crystal  space group  method  remark  result
SrSnS$_{2}$  Cm  vdW-DF  -  hole conductivity effective mass (directional harmonic mean) 0.167 m_e
LaFClI  R3m  LDA  doubtful  hole conductivity effective mass (directional harmonic mean) 0.837 m_e
GaSc$_{4}$InN$_{6}$  P3m1  r²SCAN  -  hole conductivity effective mass (directional harmonic mean) 0.516 m_e
Pb$_{2}$TeCl$_{2}$  P-3m1  GLLB-SC  -  hole conductivity effective mass (directional harmonic mean) 0.755 m_e
YTi$_{2}$TaO$_{8}$  I-4m2  PBEsol  -  hole conductivity effective mass (directional harmonic mean) 4.122 m_e; isotropic shear modulus μ (Hill approximation) 62.30 GPa; VRH Young's modulus 169.0 GPa; single-crystal elastic constant C11 338.2 GPa; single-crystal elastic constant C12 94.91 GPa
InGaAlAs$_{3}$  Cm  EV93  -  hole conductivity effective mass (directional harmonic mean) 0.178 m_e
ordered Sr$_{0.5}$Ca$_{0.5}$N$_{6}$  F222  PBEsol  doubtful  hole conductivity effective mass (directional harmonic mean) 3.471 m_e
SrSnSe$_{2}$  Cm  PBEsol  doubtful: the gap is so narrow that the bands may be inverted  hole conductivity effective mass (directional harmonic mean) 0.125 m_e
K$_{3}$AuO$_{2}$  Ibam  r²SCAN  doubtful  hole conductivity effective mass (directional harmonic mean) 6.795 m_e
BaLaO2Cl  P4mm  BLYP  -  hole conductivity effective mass (directional harmonic mean) 3.304 m_e
RbAgSiF$_{6}$  P312  PBEsol  doubtful  hole conductivity effective mass (directional harmonic mean) 8.266 m_e
TaSbV$_{2}$O$_{10}$  Amm2  TASK  -  hole conductivity effective mass (directional harmonic mean) 1.759 m_e
ordered AlAs$_{0.2}$Sb$_{0.8}$  R3m  PBEsol  -  hole conductivity effective mass (directional harmonic mean) 0.182 m_e; isotropic shear modulus μ (Hill approximation) 30.05 GPa; VRH Young's modulus 76.53 GPa; single-crystal elastic constant C11 101.0 GPa; single-crystal elastic constant C12 35.68 GPa
ordered CoPSe$_{0.25}$S$_{0.75}$  R3  PBEsol  -  hole conductivity effective mass (directional harmonic mean) 0.450 m_e; isotropic shear modulus μ (Hill approximation) 132.9 GPa; VRH Young's modulus 317.1 GPa; highest phonon frequency at q = 0 for the cell used in the calculation 454.9 cm-1; energy relative to the composition-weighted average of CoPS and CoPSe in their P213 forms 12.22 meV per atom; isotropic Poisson ratio (VRH) 0.193
TlCdSbCl6  P312  LDA  -  hole conductivity effective mass (directional harmonic mean) 2.221 m_e
Sr2As2O2Te3  C2/m  PBEsol  -  hole conductivity effective mass (directional harmonic mean) 0.229 m_e; isotropic shear modulus μ (Hill approximation) 23.95 GPa; VRH Young's modulus 58.93 GPa; isotropic Poisson ratio (VRH) 0.230; speed of sound (longitudinal, polycrystalline) 3.490 km s⁻¹
ordered AlAs$_{0.875}$Sb$_{0.125}$  P-4m2  r²SCAN  doubtful  hole conductivity effective mass (directional harmonic mean) 0.276 m_e
MgPb$_{2}$S$_{2}$Se  Immm  LDA  doubtful: the gap is so narrow that the bands may be inverted  hole conductivity effective mass (directional harmonic mean) 0.216 m_e
LiTaOsSn  F-43m  LDA  -  hole conductivity effective mass (directional harmonic mean) 0.481 m_e
CaBi2HfO6  R3  PBEsol  doubtful  hole conductivity effective mass (directional harmonic mean) 2.405 m_e
ordered AlP$_{0.875}$As$_{0.125}$  F-43m  AM05  -  hole conductivity effective mass (directional harmonic mean) 0.328 m_e
Cd6Se3Te2S  P31m  r²SCAN  -  hole conductivity effective mass (directional harmonic mean) 0.288 m_e; highest phonon frequency at q = 0 for the cell used in the calculation 265.3 cm-1; energy relative to the composition-weighted average of Cd$_{2}$SeTe and Cd$_{2}$SeS in their P3m1 forms -3.800 meV per atom
AgGaSTe  Cc  BEEF-vdW  -  hole conductivity effective mass (directional harmonic mean) 0.194 m_e
Sn$_{3}$SeS$_{5}$  R3  SCAN+rVV10  -  hole conductivity effective mass (directional harmonic mean) 1.030 m_e